Compound  Case  Theory  Remark  ¹⁷O quadrupolar coupling constant C_Q [MHz]  η_Q
amorphous InGaZnO4 (cooled at 270 K/ps)  O atom (neighbours Ga at 1.86 Å (which has 4 O), Zn at 1.95 Å (4 O), Zn at 2.06 Å (4 O), Ga at 2.20 Å (4 O); 2.41 Å from the defect) at interstitial H (charge -1; as H on metal; nearest metals Ga at 1.6 Å, Zn at 2.3 Å, Zn at 2.5 Å, In at 3.1 Å and Ga at 3.1 Å)  r²SCAN  such values missed their lab check; a learned potential made the glass; usually not the lowest form at this charge  -3.79  0.52